Calculated properties

orthorhombic Rb<sub>2</sub>H<sub>2</sub>SeO<sub>2</sub>Cl<sub>4</sub> (Cmc2<sub>1</sub>, no. 36), F replacing O (3-fold site), 1 in 8 by GGA-PBEsol => total spin moment per cell 1 Bohr magnetons, maximum site-projected spin moment 0.424 Bohr magnetons
monoclinic Cs<sub>6</sub>Fe<sub>2</sub>O<sub>5</sub> (Cm, no. 8), Ba replacing Cs (18-fold site), 1 in 12 by TASK => total spin moment per cell 1 Bohr magnetons, maximum site-projected spin moment 3.631 Bohr magnetons
hexagonal SrHOI (P6<sub>3</sub>mc, no. 186), Te replacing I, 1 in 8 by r2SCAN+rVV10 => total spin moment per cell 1 Bohr magnetons, maximum site-projected spin moment 0.563 Bohr magnetons
orthorhombic K<sub>2</sub>BaCuN<sub>6</sub>O<sub>12</sub> (Fmmm, no. 69), neutral vacant N site (site 2 of 3), 44-atom cell by r2SCAN+rVV10 => total spin moment per cell 3 Bohr magnetons, maximum site-projected spin moment 0.552 Bohr magnetons
tetragonal CdZnSnSe<sub>4</sub> (I-4, no. 82), Nb replacing Sn, 1 in 5 by GGA-PBEsol (remark: doubtful: the moment doesn't fit the electron count, so bands are partly filled on this k-mesh) => total spin moment per cell 0.750 Bohr magnetons, maximum site-projected spin moment 0.394 Bohr magnetons
rhombohedral ScBi<sub>3</sub>S<sub>6</sub> (R-3, no. 148), P replacing S (site 2 of 2), 1 in 24 by GGA-PBEsol => total spin moment per cell 1 Bohr magnetons, maximum site-projected spin moment 0.301 Bohr magnetons
tetragonal Cd<sub>2</sub>HgS<sub>2</sub>Te (I-4m2, no. 119), Bi replacing Te, 1 in 5 by HSE06 hybrid DFT (remark: doubtful) => total spin moment per cell 1 Bohr magnetons
orthorhombic CrAsSe (Pca2<sub>1</sub>, no. 29), neutral Cr-on-Se antisite defect, 24-atom cell by MS0 (remark: doubtful: the run may have ended in a false, metastable or unconverged electronic or spin state) => total spin moment per cell 23.99 Bohr magnetons, maximum site-projected spin moment 3.423 Bohr magnetons